Calculated properties

Formula & Space group & System & Method & Remark & Result \\
\hline
GeSiCSn(010) surface & Pmm2 & thickness t = 9.4 Å & r²SCAN & - & density of states within about 0.2 eV of the Fermi level 0.309 states/eV per atom \\
Ca2PtPd(110) surface & Fm-3m & thickness t = 9.7 Å & LDA & doubtful & density of states within about 0.2 eV of the Fermi level 0.351 states/eV per atom \\
Y3ScIn4 & - & slab model of the (110) surface, ~10 Å thick, outermost In replaced by Ga & HSE06 & - & density of states within about 0.2 eV of the Fermi level 0.492 states/eV per atom \\
CaZn4Al2(101) surface & I4/mmm & thickness t = 4.1 Å & HSE06 & - & density of states within about 0.2 eV of the Fermi level 0.447 states/eV per atom \\
Hf3TaFe4(110) surface & P4/mmm & thickness t = 4.3 Å & PBEsol & - & density of states within about 0.2 eV of the Fermi level 1.346 states/eV per atom; spin polarisation near the Fermi level -42.58 %; largest spin moment on one atom 1.354 μB \\
Ti3MoRh2(110) surface & P4/mmm & thickness t = 4.4 Å & HSE12s & doubtful & density of states within about 0.2 eV of the Fermi level 0.798 states/eV per atom \\
MgLa2Y(100) surface & C2/m & thickness t = 13.1 Å & HSE06 & - & density of states within about 0.2 eV of the Fermi level 0.969 states/eV per atom \\
V11Mo(001) surface & Immm & thickness t = 12.6 Å & PBEsol & - & density of states within about 0.2 eV of the Fermi level 1.542 states/eV per atom \\
Ti2MoCu(110) surface & P4/mmm & thickness t = 8.9 Å & PBEsol & - & density of states within about 0.2 eV of the Fermi level 1.029 states/eV per atom \\
PdAuIn4 & P4/mmm & (101) surface, 11.1 Å film & r²SCAN & - & density of states within about 0.2 eV of the Fermi level 0.457 states/eV per atom \\
TaPt5(010) surface & Cmmm & thickness t = 11.8 Å & r2SCAN+SOC & - & density of states within about 0.2 eV of the Fermi level 0.649 states/eV per atom \\
TaNiCu & P-6m2 & - & HSEsol & - & density of states within about 0.2 eV of the Fermi level 0.534 states/eV per atom; mean Fermi velocity 6.126 10⁵ m/s \\
AuCu4 & Immm & - & r²SCAN & - & density of states within about 0.2 eV of the Fermi level 0.282 states/eV per atom \\
Pt2In3(0001) surface & P-3m1 & thickness t = 16.6 Å & PBEsol & - & density of states within about 0.2 eV of the Fermi level 0.250 states/eV per atom \\
WAg & Cmme & (100) surface, 7.9 Å film & r2SCAN+SOC & - & density of states within about 0.2 eV of the Fermi level 0.430 states/eV per atom \\
Ir3Zn & I4/mmm & (100) surface, 7.6 Å film & vdW-DF & - & density of states within about 0.2 eV of the Fermi level 0.957 states/eV per atom \\